{"formula": "BaCaAs2", "sg": "P-6m2", "xc": "DFT (LDA)", "lowest optical phonon at the zone centre (negative if imaginary) [cm⁻¹]": 96.15}
{"formula": "SiGe", "sg": "P3m1", "case": "at 1.5 GPa", "xc": "DFT (LDA)", "lowest optical phonon at the zone centre (negative if imaginary) [cm⁻¹]": 59.39}